{"formula": "CH occupying one S site in an unsupported 1T-phase HfS2 monolayer", "xc": "hybrid DFT (HSE06)", "remark": "the defect holds the carrier little better than the perfect sheet does; the carrier is lower when delocalised; such values missed their lab check", "(+2/+1) double donor level above the valence band [eV]": -0.62, "(+2/+1) double donor level below the conduction band [eV]": 2.80, "(+2/+1) charge transition level relative to the vacuum level [eV]": -7.67}
{"formula": "gaseous SiCl3(acac)", "case": "name: (acetylacetonato)trichlorosilane", "xc": "binary-encounter-Bethe (BEB) theory on Hartree-Fock orbitals with an ωB97M-V threshold", "remark": "not checked against measurements", "Maxwellian-averaged ionization rate coefficient at an electron temperature of 2 eV [m³/s]": 4.1e-16, "Maxwellian-averaged ionization rate coefficient at an electron temperature of 3 eV [m³/s]": 3.8e-15, "Maxwellian-averaged ionization rate coefficient at an electron temperature of 5 eV [m³/s]": 2.7e-14, "Maxwellian-averaged ionization rate coefficient at an electron temperature of 10 eV [m³/s]": 1.6e-13}